| Compound | Space group | System | Theory | Remark | Calculated smallest direct gap [eV] |
|---|---|---|---|---|---|
| BeZn3Cd6S2Te8 | P1, #1 | - | HSE | - | 1.603 |
| Ag4In4Se5S3 | P1, #1 | -2% biaxial strain in the (001) plane | mBEEF | - | 0.876 |
| LiAgB2S4 | I-4, #82 | - | TPSSh | doubtful: the run may have ended in a false, metastable or unconverged electronic or spin state | 3.253 |
| In2ZrCl6 | R-3, #148 | - | HSE | - | 3.682 |